DFT results

HSE06 with spin–orbit coupling run on junction between Ge0.03125Si0.96875 and Ge (substrate: Ge(001)) finished: ΔEc (Ge relative to Ge0.03125Si0.96875) = 0.748 eV, ΔEv (Ge0.03125Si0.96875 relative to Ge) = -0.492 eV, calculated band gap of Ge0.03125Si0.96875 = 0.460 eV, calculated band gap of Ge = 0.716 eV
a dielectric-dependent hybrid with spin–orbit coupling run on junction between β-Ga0.5Al1.5O3 and β-AlGa0.5In0.5O3 (substrate: β-Al0.75Ga1.25O3(010)) finished: ΔEc (β-AlGa0.5In0.5O3 relative to β-Ga0.5Al1.5O3) = -1.62 eV, calculated band gap of β-Ga0.5Al1.5O3 = 6.86 eV, calculated band gap of β-AlGa0.5In0.5O3 = 5.19 eV
a dielectric-dependent hybrid with spin–orbit coupling run on AgNbO3/NaNbO3 on BiGa0.5Sc0.5O3(001) (remark: this method failed a lab check: barrier for electrons) finished: ΔEc (NaNbO3 relative to AgNbO3) = 0.292 eV
HSE06 with spin–orbit coupling run on In0.5Ga0.5P/In0.75Al0.0625Ga0.1875P on GaAs(001) finished: ΔEc (In0.75Al0.0625Ga0.1875P relative to In0.5Ga0.5P) = -0.167 eV, ΔEv (In0.5Ga0.5P relative to In0.75Al0.0625Ga0.1875P) = -0.0670 eV, calculated band gap of In0.5Ga0.5P = 1.94 eV, calculated band gap of In0.75Al0.0625Ga0.1875P = 1.71 eV